Compound & Space group & System & Functional & Calculated energy gap [eV] \\
\hline
W5Cu & P4/mmm & on the lattice of Nb5Cu & HSE12s & 0.00 \\